First-principles data

According to HSE06+D3(BJ), an O vacancy near the interface of amorphous HfO2 on monolayer WS2 (5.2 Å into the amorphous HfO2 from interface 1, at a site bonded to 4 Hf) (remark: one site in one model; one charge is only metastable; includes a wider rearrangement of the stack; not converged with the cell's size; a lower structure may be missing; this method missed its lab check) has a thermodynamic charge-state transition energy (+2/0) measured from the valence band top of amorphous HfO2 of 4.28 eV and a trap level (+2/0) below EC of a-HfO2 of 1.27 eV. According to hybrid DFT (HSE06), a single-atom H adsorbate on free-standing penta-PdSe2 monolayer (remark: a hybrid suits the metal reservoir poorly; not checked against measurements) has a defect formation energy in the neutral charge state, with the chemical potential set by H2 gas of 1.09 eV. According to HSE06 on r2SCAN geometries, an O atom (bonded to 2 In and 1 Zn; 3.93 Å from the defect) at interstitial H (charge -1; as H on metal; nearest metals Ga at 1.6 Å, Zn at 2.4 Å, Zn at 2.4 Å, Zn at 2.8 Å and In at 3.0 Å) in a-InGaZnO4 at a low density of 5.24 g/cm³ (remark: such values missed their lab check; a learned potential made the glass; usually not the lowest form at this charge) has a ¹⁷O C_Q of 5.84 MHz. At the ωB97M-V//ωB97X-D3(BJ) level, gaseous AsCl(NHMe) (name: chloro(methylamido)arsenic) (remark: not checked against measurements) shows a first adiabatic ionization energy of 7.05 eV. According to DFT (PBEsol), Cl at the Cu(111)/C-terminated 3C-SiC(-1-1-1) coincidence interface (one solute atom per 0.72 nm², matched at 13:9 surface cells, rotated by 13.9°, SiC strained by -1.4% and -1.4%) (remark: the same calculation in r2SCAN missed its lab check; an idealized interface, with no sites tried inside the SiC) has a Rice-Wang change in cleavage work per impurity atom (negative when embrittling), impurity left on the Cu side of the cleaved interface of -2.83 eV. According to rev-vdW-DF2, the reaction SiHCH3* → CH3* + SiH* on Si-terminated TaSi2(10-12) (remark: not checked against measurements; the surface itself rearranges) has a reaction energy with each species adsorbed separately of 0.10 eV. According to harmonic transition-state theory on rev-vdW-DF2, Ru(CH3C(CH)C(CH2)CH3)(CO)3(a) → Ru(CO)3(a) + CH3C(CH)C(CH2)CH3(a) on ruthenium (10-11) (remark: this method missed its lab check on barriers) has a log10(kf/s⁻¹) at 200 °C of 9.6, a log10(kf/s⁻¹) at 300 °C of 9.9 and a log10(kf/s⁻¹) at 400 °C of 10.2. According to r2SCAN+rVV10, rutile SnO2(110) pre-fluorinated to 4.7 terminal and 4.7 bridging F per nm², with 3.1 HF per nm² subsequently adsorbed (1.29 nm² cell) (remark: a rebuilt layer, which a real surface needn't reach; from a provisional projection; sensitive to the slab's thickness) has an initial-state average ICOHP of the back bonds to Sn left unbroken, for surface O that gains 1 added H neighbours of -4.51 eV and a bond-averaged ICOHP for intact back bonds from surface O with 1 added H to neighboring Sn, after modification of -4.32 eV. According to RPBE//r2SCAN+rVV10, the reaction O-H* + O-BCl2* → (O)2BCl* + HCl (later ligand exchange; following O-H* + BCl3 → O-BCl2* + HCl; the grafted B is bonded to one O and one OH of the surface) on OH-covered a-SiO2 with 4.1 OH nm⁻² (1.45 nm² cell) (remark: r2SCAN+rVV10 missed its lab check on barriers; one patch of a glass that a learned potential made) has a reaction barrier of 0.57 eV and an Eb,rev referenced to the adsorbed products of 1.01 eV. At the DFT (r2SCAN) level, Co at the Ru(0001)/β-Si3N4(0001) coincidence interface (substituting for Ru 1.2 Å from the interface plane, one solute atom per 1.58 nm², matched at 25:3 surface cells, rotated by 30°, Si3N4 strained by 2.6% and 2.6%) (remark: not checked against measurements; an idealized interface, with no sites tried inside the Si3N4) shows an energy change on moving the solute from a substitutional site in bulk Ru to the segregation site of -0.68 eV. According to r2SCAN+rVV10, H2 adsorbed on hydroxylated hexagonal La2O3(0001), with 10.0 OH per nm² (coverage 0.83 per nm², intact) (remark: one of several forms of this termination; the surface is metastable, as it has a lower form) has a net Bader charge of the adsorbate of -0.01 e and a change in vacuum level on adsorption of 0.01 eV. At the r2SCAN-D4/SMD//B3LYP-D4 level, the HF + SiH(OH)(GeH3)2 reaction yielding SiHF(OH)(GeH3) + GeH4 in water (undissociated molecules at 1 mol/L in pure water, no explicit solvent) (remark: checked against only a few measurements; the continuum hydrates HF too weakly) shows a free-energy change ΔG from reactants to products at 25 °C of -126.0 kJ mol⁻¹. At the RPBE//r2SCAN+rVV10 level, the reaction Hf* + Hhfac(g) → Hf(hfac)* + H* (on O) at a top Hf atom (originally bonded to 5 O) on bare amorphous HfO2 surface (1.19 nm² cell) (remark: not checked against measurements; one patch of a glass that a learned potential made) shows an energy change on ligand uptake of -1.66 eV. At the PBEsol (partly with r2SCAN force constants) + T-matrix and Boltzmann transport level, molybdenum on the carbon site (MoC) in 3C-SiC [F-43m] (charge +2, Mo relaxed off the site, no free-carrier scattering, 1e20 defects/cm³) (remark: the same calculation in r2SCAN missed its lab check on dopants that give free carriers; the defect's scattering is probably a little low; may not be converged in the phonon mesh; from a small supercell, whose images affect the defect strongly) shows a loss of lattice thermal conductivity (LTC) at 300 K of 70 % and an increase in thermal resistivity at 300 K of 4.8 m K/kW. According to DFT (r2SCAN), As substituting for Si at the Σ5 (001) twist grain boundary in diamond-cubic Si (most stable site, charge +1, one solute atom per 1.48 nm²) (remark: no finite-size charge correction) has a shortest As-Si distance from the solute of 2.34 Å and an As solute Voronoi volume of 20.2 Å3. At the DFT (r2SCAN) level, an In atom (bonded to 6 O at 2.12 to 2.24 Å) in amorphous oxide with a metal composition of In:Ga:Zn = 4:1:1 (defect-free, quenched sample 2) (remark: such values missed their lab check, which had only other elements; a learned potential made the glass) shows a QCC C_Q for In-115 of 139 MHz and a ηQ of 0.05.